First-principles data

We ran HISS on an O dangling bond singly back-bonded to Ge near the interface of GeO2 on an Ge(110) substrate (depth 1.6 Å in a-GeO2 from interface 1, Fermi level at the Ge valence-band maximum, referenced to H2 molecules) (remark: one site in one model; the defect moves or rebonds away from this site; a nearby site is lower; a lower state of another sort isn't counted; not checked against measurements) and found that its formation energy from the H-passivated site (charge +1) is 2.41 eV.